GGA-PBE run on low-temperature orthorhombic La₂CuO₄ finished: calculated band gap = 0.00 eV